{"formula": "PrRh2Ge2", "sg": "I4/mmm, #139", "xc": "DFT-r2SCAN", "bulk modulus [GPa]": 131}